{"compound": "PbCdSn2Te4", "space_group": "#10", "system": "neutral Sn vacancy (V_Sn) (site 1 of 2), 32-atom cell", "method": "PBEsol", "calculated HOMO-LUMO gap [eV]": 0.000}
{"compound": "Be2Cu4Sn2PS7", "space_group": "#46", "system": "middle pair", "method": "PBEsol", "calculated HOMO-LUMO gap [eV]": 0.000}